Computed values

Compound	Symmetry	Theory	Remark	Energy of mixing from Na3MoO3F3 and Li3MoO3F3 in the R3 structure [meV/atom]
NaLi2MoO3F3	R3	DFT-r2SCAN	-	-0.619
Na2LiMoO3F3	R3	DFT-PBEsol	doubtful: the cell and its end members may not have kept one structure	8.640